First-principles data

Within r2SCAN meta-GGA, the Σ49 (853)[-111] symmetric tilt grain boundary in diamond-cubic Si (remark: a lower structure may exist; may depend on the cell's size) is found to have a r_min(Si–Si) of 2.26 Å. Al(N(CH3)2)2Br* → Al(N(CH3)2)2* + Br* on the Al-terminated γ-TiAl(110) surface was studied in rev-vdW-DF2 (remark: this method missed its lab check), where its transition-state energy relative to the adsorbed reactant equals 0.31 eV and its apparent activation energy relative to the gas-phase reactant equals -2.56 eV. Within rev-vdW-DF2//r2SCAN+rVV10, the reaction N-H* + Hf(OtBu)4 → N-Hf(OtBu)3* + tBuOH (Hf(OtBu)4 = tetrakis(tert-butoxo)hafnium) at a full inhibitor layer of acetylacetone (enol) (bound by Hacac + NH2* → C5H7O2* + NH3; 3.4 per nm²), less one molecule per cell, on amorphous Si3N4 with surface densities of 4.3 NH2 and 4.3 NH per nm² (in-plane cell area 1.16 nm²) (remark: not checked against measurements; its edge-sharing tetrahedra may be unusually reactive; one patch of a glass that a learned potential made; the slab has a lower form) is found to have a ΔE_r for forming the adsorbed products from the non-interacting reactants of 2.98 eV and a reaction energy to the fully separated products, referenced to the separated reactants of 1.70 eV. V_O in a-In-Ga-Zn-O (In:Ga:Zn = 4:2:3) (model 3 (168 atoms/cell)) was studied in r2SCAN + transition-state theory (remark: a learned potential made the glass; not checked against measurements; corrected for the glass's own relaxation), where its activation energy for defect diffusion (charge +2, 100–400 °C) equals 1.45 eV and its log10 of the frequency factor D_0 for diffusion in cm²/s, charge +2, 100–400 °C equals -0.1. Within RPBE-D3//r2SCAN+rVV10, C2H4 on clean AlN(10-10) (coverage 1.08 × 10¹⁴ cm⁻², molecular state) (remark: not checked against measurements) is found to have an adsorption energy, defined as E(adsorbate/surface) − E(surface) − E(free adsorbate) of -1.50 eV. The removal of one surface atom as H2O(g) on OH-terminated a-HfO2 (6.7 OH/nm² before exposure) after taking up 1.7 HF/nm² (1.20 nm² slab cell) was studied in rev-vdW-DF2//r2SCAN+rVV10 (remark: not checked against measurements; a rebuilt layer, which a real surface needn't reach; an upper bound; one patch of a glass that a learned potential made), where its energy of removal at the most favourable site found, using surface ligands where any are needed equals 1.44 eV. Cu in Fm-3m (stretched along [100] with all other stress components relaxed to a constant 4 GPa hydrostatic pressure, stress and strain in excess of their hydrostatic values) was studied in r2SCAN meta-GGA (remark: past the first instability in r2SCAN), where its d_min(Cu–Cu) at peak stress (neighbor pairs of the unstrained lattice) equals 2.34 Å and its max. Cu-Cu interatomic distance at max. stress (zero-strain neighbor list) equals 2.95 Å. Within scalar-relativistic r2SCAN, a pair of neutral K and Cu atoms in vacuum (lowest-energy state found, with respect to the isolated atoms) (remark: not checked against measurements) is found to have an interaction potential at an internuclear distance of 0.2 Å of 10317.4 eV, an interaction potential at an internuclear distance of 0.25 Å of 6359.0 eV, an interaction potential at an internuclear distance of 0.3 Å of 4084.1 eV, an interaction potential at an internuclear distance of 0.35 Å of 2749.0 eV, an interaction potential at an internuclear distance of 0.4 Å of 1937.7 eV and an interaction potential at an internuclear distance of 0.45 Å of 1416.9 eV. Within LAK on r2SCAN geometries, an O atom (bonded to 4 In; 3.39 Å from the defect) at an O vacancy holding one H (charge +1; as H on metal; the missing O was bonded to 1 In and 2 Ga; nearest metals Ga at 1.8 Å, In at 2.3 Å, Ga at 2.7 Å, In at 3.6 Å and In at 3.6 Å) in amorphous indium gallium zinc oxide with an atomic ratio of In:Ga:Zn = 4:1:1 (remark: such values missed their lab check; a learned potential made the glass) is found to have a C_Q(¹⁷O) of -3.22 MHz. Within rev-vdW-DF2, Ag substituting for one Si atom at a depth of 1.9 Å in Si-terminated TaSi2(10-12) (remark: this method missed its lab check on pure metals) is found to have a substitution energy of Ag for Si relative to bulk Ag and bulk Si of 2.42 eV and a segregation energy E_seg with respect to the same type of site at a depth of 4.2 Å (negative if this site is favoured) of 0.15 eV. Within B2GP-PLYP-D3(BJ)//ωB97X-D3(BJ), the gas-phase DEA reaction TiH2F2 + e⁻ → TiH2F + F⁻ (remark: not checked against measurements) is found to have a thermochemical threshold at 0 K of 2.73 eV. (Dy, F) co-doped rutile TiO2 with 1 Dy replacing Ti and 1 F replacing O in 8 formula units (lowest in energy of the arrangements tried, relaxed to σ_ij = 0, Cm space group, indexed on the ideal rutile cell with a ≤ b) was studied in r2SCAN+rVV10 (remark: not checked against measurements; undoped rutile TiO2 comes out much too soft; includes local shifts around the defects), where its average polar shift of Ti in the a direction equals 0.051 Å, its mean Ti polar displacement along the b axis equals 0.051 Å, its mean Ti polar displacement along the c axis equals 0.004 Å and its ionic polarization calculated from formal charges equals 12.9 μC/cm2. Within PBEsol ΔSCF on r2SCAN+rVV10 geometries, a Cl atom (in ClMoO2; bonded to Mo) of the adsorbed product of the step MoO2Cl2 → MoO2Cl* + Cl* on clean InP(110) surface (surface concentration Γ = 0.68 nm⁻²) (remark: its lab check passed, but had no case like this; the product may have lower forms; less sure, as electrons probably drifted into a level that the hole pulls down) is found to have a binding energy E_b of the chlorine 2p3/2 level with respect to the vacuum level of the surface without adsorbates (calibrated to one measured line) of 204.27 eV. Within r2SCAN with spin–orbit coupling + Boltzmann transport with a constant relaxation time, CaBe2Ge2-type YIr2Si2 (crystal structure from r2SCAN) (remark: the same calculation in r2SCAN missed its lab check on Hall coefficients for a constant mean free path; so anisotropic that a polycrystal's value can lie far from the mean) is found to have a low-field ordinary Hall constant at 295 K for a field applied along the a direction (positive if hole-like) of 1.30 ×10⁻¹⁰ m³/C, an ordinary Hall resistivity per unit field ρ_H/B at 295 K for weak B along c (negative for electron-like conduction) of -1.44 ×10⁻¹⁰ m³/C and an ordinary Hall coefficient R_0 in the weak-field limit at 295 K, averaged over directions (negative for electron-like carriers) of 0.385 ×10⁻¹⁰ m³/C. Within one-shot HSE06 on r2SCAN+rVV10 orbitals and geometries, a free-standing (0001) film of 4 cation layers cut from hexagonal (P-3m1) La2O3 (3.9 × 3.9 × 6.1 Å cell setting, 2×2 lateral supercell, uptake of 5 H2O per 53 Å² of each surface) (remark: not checked against measurements; the film left that phase as it relaxed, and what it became depends on the search; the phase may yet survive in DFT; sensitive to the arrangement of H; the k-mesh can miss a band edge) is found to have an ionization energy averaged over both surfaces of 6.04 eV, an EA (average of both surfaces) of 0.94 eV and a computed E_g (counting any surface states) of 5.09 eV. CaCu5-type YCu5 in P6/mmm was studied in RPBE + Boltzmann transport (remark: the same calculation in r2SCAN missed its lab check), where its a-axis electron mean free path at 295 K, ρλ/ρ_ph equals 10.2 nm, its c-axis electron mean free path at 295 K, ρλ/ρ_ph equals 10.6 nm, its current-weighted electron MFP along a at 295 K equals 10.8 nm and its current-weighted average electronic mean free path in the c direction at 295 K equals 11.1 nm. Within binary-encounter-Bethe (BEB) theory on Hartree-Fock orbitals with an ωB97M-V threshold, gaseous SH(OMe) (name: hydrido(methoxo)sulfur) (remark: not checked against measurements) is found to have a total electron ionization cross section at 10 eV of 0.0687 Å², a total electron ionization cross section at 12 eV of 0.413 Å², a total electron ionization cross section at 15 eV of 1.15 Å², a total electron ionization cross section at 20 eV of 2.72 Å², a total electron ionization cross section at 30 eV of 5.23 Å² and a total electron ionization cross section at 50 eV of 7.42 Å². An ordered monolayer of the thiol C11H22S (R-SH → RS* + H*, R = undec-10-enyl, H* on a surface anion) on bare α-Al2O3(0001) (3.41 molecules per nm², 2 per cell) was studied in optB88-vdW on rev-vdW-DF2 geometries (remark: not checked against measurements), where its monolayer formation energy per molecule from the uncoated substrate and the vapor (negative values favorable) equals -2.63 eV. Within HSE06 (partly with r2SCAN force constants) + T-matrix and Boltzmann transport, La substituting for Ga (La_Ga) in zinc-blende GaP in F-43m (neutral, defect concentration 1 × 10²⁰ cm⁻³) (remark: the same calculation in r2SCAN missed its lab check; from a small supercell, whose images affect the defect strongly) is found to have an average phonon-defect scattering rate at 0.5 THz due to the mass difference only of 0.0091 ns⁻¹, an average phonon-defect scattering rate at 1 THz due to the mass difference only of 0.19 ns⁻¹, an average phonon-defect scattering rate at 1.5 THz due to the mass difference only of 1.6 ns⁻¹, an average phonon-defect scattering rate at 2 THz due to the mass difference only of 14 ns⁻¹ and an average phonon-defect scattering rate at 3 THz due to the mass difference only of 41 ns⁻¹. Within r2SCAN+rVV10, a Ta interstitial (Ta_i) in 2H-WSe2 in P6_3/mmc (remark: the spin is unsure; a lower state may be missing) is found to have a local magnetic moment on the Ta atom in charge state 0, within its PAW sphere of 0.23 Bohr magnetons and a local magnetic moment on the Ta atom in charge state -2, within its PAW sphere of 0.18 Bohr magnetons. The reaction O-AlEt2* + NH2 → O-AlEt(CH2CH2)* + NH3 (hydrogen abstraction by a radical; following O-H* + AlEt3 → O-AlEt2* + C2H6; the grafted Al is bonded to one O and one OH of the surface) on α-cristobalite SiO2(101) with a single-silanol density of 4.9 nm⁻² (A_cell = 1.63 nm²) was studied in r2SCAN+rVV10, where its zero-point energy correction to the activation barrier from the adsorbed state equals -0.04 eV, its ZPE contribution to the barrier height measured from the separated reactants equals 0.04 eV and its reaction zero-point energy change ΔZPE (infinitely separated reactants to infinitely separated products) equals 0.03 eV. an isolated pair of neutral Br and Mo atoms (lowest electronic state found, relative to the separate atoms) was studied in scalar-relativistic ωB97M-V (remark: not checked against measurements), where its interaction potential at an internuclear distance of 1.3 Å equals 50.19 eV, its interaction potential at an internuclear distance of 1.4 Å equals 32.17 eV, its interaction potential at an internuclear distance of 1.5 Å equals 20.27 eV, its interaction potential at an internuclear distance of 1.6 Å equals 12.19 eV, its interaction potential at an internuclear distance of 1.8 Å equals 3.064 eV and its interaction potential at an internuclear distance of 2 Å equals -1.170 eV. the gas-phase ion-pair formation e⁻ + SiCl3(StBu) → SiCl2(StBu)⁺ + Cl⁻ + e⁻ was studied in PBE0-D3(BJ)//ωB97X-D3(BJ) (remark: not checked against measurements), where its thermochemical threshold at 0 K equals 7.86 eV. an MFM capacitor at 0 V (ferroelectric: Pca21 ZrO2 (111), both electrodes: Ni (111)) (6 cation planes thick, fcc Ni strained to fit the film, abrupt single-domain model, polarization counted from cubic fluorite, planes counted from the interface that the polarization points away from) was studied in r2SCAN+rVV10 (remark: not checked against measurements), where its mean Bader charge per cation in cation plane 1 equals 2.59 e, its mean Bader charge per cation in cation plane 2 equals 2.68 e, its mean Bader charge per cation in cation plane 3 equals 2.68 e, its mean Bader charge per cation in cation plane 4 equals 2.68 e, its mean Bader charge per cation in cation plane 5 equals 2.68 e and its mean Bader charge per cation in cation plane 6 equals 2.52 e. interstitial O at the asymmetric 53° GB in hexagonal close-packed Ru with boundary planes (12 -10 -2 3)/(-4 -6 10 13) (site 65 of 161, sorted from most to least stable with an ML potential, 0.77 solute atoms nm⁻²) was studied in RPBE (remark: not checked against measurements), where its segregation energy, E_seg = E(segregated) − E(most stable site in bulk Ru) equals -1.07 eV. Within HSE06+rVV10 on r2SCAN+rVV10 geometries, isolated Cr atom on free-standing monolayer 1H-MoS2 containing a tilt grain boundary of misorientation angle 21.8° made of 5- and 7-membered rings with Mo-Mo homoelemental bonds (adsorption configuration, supercell of 120 atoms excluding the adatom) (remark: the cell has a second, opposite boundary) is found to have a highest occupied eigenvalue aligned to the electrostatic vacuum potential on the atom's side of -5.72 eV and a lowest unoccupied level relative to vacuum on the atom side of -5.01 eV. the gas-phase O-loss channel [HfOBr]⁺ → [HfBr]⁺ + O was studied in ωB97M-V//ωB97X-D3(BJ) (remark: not checked against measurements; spin-contaminated), where its 0 K dissociation energy equals 6.72 eV. An O atom (bonded to 1 In, 2 Ga and 1 Zn; 3.76 Å from the defect) at interstitial H (charge +1; as a hydroxyl; nearest metals In at 2.6 Å, In at 2.7 Å, Ga at 2.9 Å, In at 3.0 Å and Ga at 3.1 Å) in amorphous indium gallium zinc oxide with an atomic ratio of In:Ga:Zn = 3:1:2 was studied in r2SCAN meta-GGA (remark: not checked against measurements; a learned potential made the glass; without the cell's charged background, about 0.2 eV higher per unit of positive charge; with the core hole its sign may differ), where its initial-state contribution to the O 1s binding energy shift from the average over O atoms in the defect-free film equals 0.44 eV and its initial-state contribution to the O 1s binding energy shift, referenced to the same atom with no defect present equals 0.04 eV. the Ti(SH)2⁻ + SH channel of dissociative attachment to Ti(SH)3 in the gas phase was studied in r2SCAN-D4//ωB97X-D3(BJ) (remark: not checked against measurements; a ground state's spin is unsure), where its thermochemical threshold at 0 K equals 2.35 eV. A surface O atom (bonded to Zr, and to Hf of the adsorbate; 0.4 Å above the adsorbate-free surface's top heavy atom) beside the adsorbed product of the step O-H* + O-Hf(C5H5)(NMe2)2* → (O)2Hf(C5H5)(NMe2)* + HNMe2 (earlier: HfCp(NMe2)3 binds at O-H and loses NMe2 as HNMe2) on hydroxylated monoclinic ZrO2(-111), with 4.5 bridging OH per nm² (coverage 0.75 per nm²) was studied in r2SCAN on r2SCAN+rVV10 geometries (remark: the product may have lower forms), where its Q_Bader of O (ground state) equals -1.23 e and its net Bader charge of the core-ionized oxygen atom, core-hole charge included equals -0.75 e. Within PBEsol + dilute-defect thermodynamics, CaSi in Cmcm (0.2 at.% Ca-rich) (remark: the same calculation in r2SCAN missed its lab check on diffusion in compounds; a lower path may exist) is found to have an apparent activation energy for a-axis diffusion by the Si vacancy mechanism at 300 °C, vacancy formation plus migration of 3.78 eV, a total effective activation energy Q_a for diffusion parallel to the a axis by the Ca antisite/vacancy defect pair at 300 °C, sum of formation and migration terms of 2.85 eV, a total effective activation energy Q_a for diffusion parallel to the a axis by the Si antisite/vacancy defect pair at 300 °C, sum of formation and migration terms of 8.15 eV, an effective diffusion activation energy parallel to a at 300 °C, divacancy mechanism, including formation and migration terms of 4.51 eV and an E_a,eff(Si_i, ∥a, 300 °C), formation plus migration of 4.07 eV. A C atom (in C4H10Ga; bonded to 3 H and C; C-C 1.52 Å) of reacted GaEt3 (split into C4H10Ga (on Mo) and C2H5 (on Mo)) on bare Mo(110) (coverage 0.89 per nm²) was studied in r2SCAN on r2SCAN+rVV10 geometries (remark: other products may be lower), where its Q_Bader of C (ground state) equals 0.03 e, its net Bader charge of the core-ionized carbon atom, core-hole charge included equals -1.10 e and its Bader electrons gained by the adsorbate upon core-hole creation (overestimates the charge transfer) equals 0.63.